Computed values

Compound	Symmetry	System	Theory	Remark	Initial-state shift in Be 1s core-electron binding energy (ΔCEBE) from its perfect-crystal value, for a single atom 1.4 Å from the defect center [eV]	Initial-state shift in Be 1s core-electron binding energy (ΔCEBE) from its perfect-crystal value, for a single atom 1.5 Å from the defect center [eV]	Initial-state shift in Be 1s core-electron binding energy (ΔCEBE) from its perfect-crystal value, for a single atom 2.2 Å from the defect center [eV]	Initial-state shift in Be 1s core-electron binding energy (ΔCEBE) from its perfect-crystal value, for a single atom 2.3 Å from the defect center [eV]	Initial-state shift in Be 1s core-electron binding energy (ΔCEBE) from its perfect-crystal value, for a single atom 2.5 Å from the defect center [eV]	Initial-state shift in Be 1s core-electron binding energy (ΔCEBE) from its perfect-crystal value, for a single atom 3.4 Å from the defect center [eV]
wurtzite beryllium oxide	#186	pair made of a F substitutional on O and a B substitutional on Be (FO–BBe), q = -2	DFT-r2SCAN	such values missed their lab check, which had only other elements; functionals differ on Be's initial-state shifts	-1.53	-0.66	-0.78	-2.44	-0.45	-0.89